DFT results

Compound, Symmetry, Functional, Atomic volume [Å^3/atom]
Tl3MnSn2Te6, "C2/m, no. 12", r2SCAN+rVV10, 31
Au2Sn2Sb, Cc, r2SCAN+rVV10, 25
Ag2MgF8, "P21/c, no. 14", r2SCAN meta-GGA, 13
Sc2MgPd4Al, "P4/mmm, no. 123", r2SCAN meta-GGA, 16